H abstraction from adsorbed cyclo[C(CH$_2$CH$_3$)(SiH)CHCHCHCH] giving adsorbed cyclo[C(CH$_2$CH$_3$)(Si)CHCHCHCH] and adsorbed H on Ru/Si-terminated CsCl-type RuSi(110) | rev-vdW-DF2 (remark: this method missed its lab check) | activation barrier relative to the adsorbed reactant 0.60 eV
HfO$_2$ [Pca2$_1$], fluorine-for-oxygen substitution (FO), O site surrounded by 3 Hf atoms averaging 2.10 Å away, m$_{tot}$(q = 0) = 1 μB, m$_{tot}$(q = -1) = 0 μB, q = 0 not in its ground-state configuration | HISS + one-dimensional multiphonon theory with HSE06 coupling (remark: one charge is never the lowest (negative U); near or past the s-wave limit, so it only shows fast capture; such values missed their lab check badly, and real capture can be far faster) | σ$_n$ (direct multiphonon, 300 K, q = 0) 1.3e-14 cm²
CpH adsorbed on Si-terminated NiSi2(111) | r2SCAN+rVV10//rev-vdW-DF2 (remark: the same calculation in rev-vdW-DF2 missed its lab check) | adsorption energy E$_{ads}$ (negative = bound) -1.65 eV | formation energy relative to CH$_4$(g) and H$_2$(g) 5.11 eV
MoClF5···AlCl2F product complex formed by gas-phase ligand exchange between MoF6 and AlCl3, multiplicity = 1 | ωB97X-D3(BJ) | Al–F distance (bond formed in the reaction) 1.77 Å | Mayer bond order of the new Al–F bond made by the reaction 0.66
interstitial O in amorphous In-Zn oxide (In:Zn = 1:1), at a site where it rests at charge 0 as a peroxide ion, with O bonded to Zn at 2.04 Å, In at 2.21 Å, Zn at 2.27 Å, and O bonded to Zn at 2.07 Å, In at 2.17 Å, Zn at 2.28 Å | HISS (remark: a learned potential made the glass; not checked against measurements, and a related check on crystals missed; a single hole may be bound too weakly; one site in one model) | effective two-electron correlation energy (U_eff) -0.30 eV
(111) surface of cubic bixbyite In$_2$O$_3$, initially clean, following adsorption of 6.8 HF nm⁻², 1.78 nm² surface cell | r2SCAN+rVV10 (remark: a rebuilt layer, which a real surface needn't reach) | mean net Bader charge before modification, lifted surface O atoms bonded to 2 added H atoms -1.26 e | mean Bader charge after the modification, lifted surface O bonded to 2 H of the added atoms -1.22 e | average length of the intact O–In back bonds before surface modification (lifted surface O bonded to 2 added H) 2.153 Å | mean bond length after surface treatment for the retained back bonds to indium of a lifted surface oxygen atom binding 2 added H 2.235 Å
Al$_{0.67}$Sc$_{0.33}$N (wurtzite), Hf content 12.5% of cation sites, compensating cation vacancies 4.17% of cation sites, zero stress, one Al$_{24}$Sc$_{16}$Hf$_6$N$_{48}$ special quasirandom structure (SQS) | r2SCAN+rVV10 | mean basal-plane Born effective charge of Al (⊥ c) 2.71 e | average Born effective charge of Al along the c axis 2.83 e | mean basal-plane Born effective charge of Sc (⊥ c) 3.06 e | average Born effective charge of Sc along the c axis 3.51 e | mean basal-plane Born effective charge of Hf (⊥ c) 3.68 e | average Born effective charge of Hf along the c axis 4.47 e
bond scission of adsorbed MoBr$_2$ that gives MoBr* and Br* on molybdenum (110) | rev-vdW-DF2 (remark: the barrier may be too low, as DFT didn't follow the whole path) | Mo–Br distance in the transition state, breaking bond 3.33 Å | magnitude of the TS imaginary frequency with the slab atoms held fixed 60 1/cm | net atomic Bader charges summed over the adsorbate in the transition state -0.94 e | ΔZPE‡ (forward) -0.01 eV
β-Ga2O3 (C2/m) with Hf on 4.17% of the Ga sites (1.6×10²¹ cm⁻³), periodic array of neutral dopants, site beside 6 O, at the undoped r2SCAN lattice, site symmetry m, no spin-orbit coupling | HSE06 on r2SCAN geometries (remark: this method missed its lab check) | calculated bandgap shift of the undoped host with the same number of added electrons and a uniform compensating background -0.168 eV | absorption-edge upshift ΔE (undoped host + jellium, same electron concentration n) 1.290 eV | optical effective mass of the undoped host with the same number of electrons added in a jellium background 0.450 m0 | unscreened free-carrier plasma energy of the undoped crystal with as many electrons and a uniform neutralising background 2.20 eV
GaAs (F-43m) with Sn on 3.12% of the Ga sites (6.9×10²⁰ cm⁻³), periodic array of neutral dopants, at the undoped r2SCAN lattice, no spin-orbit coupling | TASK on r2SCAN geometries (remark: not checked against measurements) | free-electron density normalized to the dopant density (n/N$_{dop}$) 1
TiF$_2$ → TiF + F (gas phase) | CCSD(T)//ωB97X-D3(BJ) (remark: not checked against measurements) | bond dissociation energy at 0 K 6.58 eV
Ge, substitutional hydrogen atom (HGe) | r2SCAN (remark: this charge state isn't settled) | μ_H in the PAW sphere at defect charge state q = -2 0.00 μ_B
AuMg$_3$ [P6$_3$/mmc], crystal structure from r2SCAN | PBEsol + Boltzmann transport with a constant mean free path (remark: the same calculation in r2SCAN missed its lab check) | effective carrier density derived from the magnitude of the averaged Hall coefficient at 295 K 2.67 ×10²² cm⁻³ | Hall mobility per nm of mean free path at 295 K 1.63 cm²/Vs
Au(111) at a terrace loading of 3.4 F/nm², etch step *AuF2 + *F → AuF3(g) (the Au is an adatom, and takes F from the terrace), 1.16 nm² surface cell | r2SCAN+rVV10 (remark: not checked against measurements) | reaction energy including product desorption 3.47 eV | energy change of the surface reaction up to the adsorbed products, without desorption 0.64 eV | ΔE$_{des}$ of the gaseous product 2.82 eV
amorphous oxide with a metal composition of In:Ga:Zn = 3:1:2, Ga atom (neighbours O at 1.94, 1.99, 1.99, 2.11 and 2.13 Å; H at 1.71 Å; nearest metal Ga at 2.87 Å; 1.71 Å from the defect) at an O vacancy holding two H (charge 0; as two H on metals; the missing O was bonded to 2 In and 1 Ga; nearest metals In at 1.8 Å, Ga at 2.1 Å, In at 2.4 Å, Ga at 3.1 Å and Zn at 3.4 Å) | HSE06 ΔSCF on r2SCAN geometries (remark: not checked against measurements; a learned potential made the glass; includes a lasting rearrangement of the glass) | core-electron binding energy shift ΔCEBE of Ga 2p from the Ga mean in the defect-free film -0.23 eV
gas-phase reaction Mo(N(CH3)2)4 → Mo(CH3NCH2)(N(CH3)2)2 + HN(CH3)2 | CCSD(T)//PBE0-D3(BJ) (remark: the same calculation in ωB97M-V missed its lab check on main-group barriers; the products need a change of spin) | activation enthalpy at 298 K (one step) 169.8 kJ/mol
4H-SiC, cadmium-for-silicon substitution (CdSi), at the 2b Wyckoff position with 4 C nearest neighbours, average distance 1.89 Å | r2SCAN with HSE06 band edges (remark: such peaks were too low in GaN) | luminescence band maximum for radiative capture of a hole by the defect with charge -2 1.39 eV
ZnGaInO$_4$ [P2/m], nitrogen in an interstitial position (N$_{\mathrm{i}}$), Ga and Zn ordered in rows, charge +2, C1 symmetry, local vibrational mode: the 2nd highest of 3 found about its light atoms, an asymmetric O-N-O stretch | r2SCAN (remark: further local modes may be missing) | proportion of the vibrational mode's kinetic energy localised on the nitrogen of the defect 0.64 | fraction of the mode's kinetic energy on one O atom 1.37 Å from the defect N atom 0.21 | fraction of the mode's kinetic energy on one O atom 1.34 Å from the defect N atom 0.14
gaseous [FeBr2]2 | PBE0-D3(BJ) (remark: a ground state's spin is unsure) | energy of the nonet relative to the singlet 9.2 kJ/mol
a 3-layer stack of WSe2 in AbA BcB CaC stacking, sites lettered from the bottom, anions in capitals, in an applied vertical field D/ε0, positive upward, atoms held fixed, steps are vacuum above minus below, without the applied field's own drop | r2SCAN+rVV10 (remark: not checked against measurements) | potential jump in a -2 V/nm applied perpendicular field -3422.6 mV | potential jump in a -1 V/nm applied perpendicular field -1758.6 mV | potential jump in a -0.4 V/nm applied perpendicular field -760.5 mV | potential jump in a 0 V/nm applied perpendicular field -95.1 mV | potential jump in a 0.4 V/nm applied perpendicular field 570.3 mV | potential jump in a 1 V/nm applied perpendicular field 1568.3 mV
Mo + Rh system (two neutral atoms in free space), lowest state found, head-on (180° c.m. scattering), c.m. energies | scalar-relativistic LDA (remark: not checked against measurements) | minimum approach distance at an energy of 1000 eV 0.682 Å | minimum approach distance at an energy of 3000 eV 0.4836 Å
amorphous SiO2 with 4.1 OH per nm², bis(ethylcyclopentadienyl)ruthenium adsorbed on a full inhibitor layer of (3-aminopropyl)triethoxysilane (bound by APTES + H* → SiC7H18NO2* + C2H6O; 1.4 per nm²), 1.45 nm² cell | transition-state theory on optB88-vdW//r2SCAN+rVV10 (remark: not checked against measurements; one patch of a glass that a learned potential made; the slab has a lower form; with estimated vibrations) | k$_B$ T² d ln k$_{des}$/dT for molecular desorption at 250 °C 1.01 eV | log10 of the rate constant for non-dissociative desorption in s⁻¹ at 150 °C 6.2 | log10 of the rate constant for non-dissociative desorption in s⁻¹ at 250 °C 8.5 | log10 of the rate constant for non-dissociative desorption in s⁻¹ at 350 °C 10.1
P21/c HfO$_2$ with 12.5% of the cations replaced by Ti, in-plane lattice fixed to the polar phase's (001) plane at 0% biaxial strain, most stable orientation of this phase, one Hf$_{28}$Ti$_4$O$_{64}$ special quasirandom structure | r2SCAN+rVV10 | mean Bader charge on Ti atoms 2.35 e | mean Bader charge on Hf atoms 2.72 e | mean Bader charge on O atoms -1.34 e
gaseous Sc(N(CH3)2)3 | ωB97X-D3(BJ) | electric dipole magnitude 0.02 D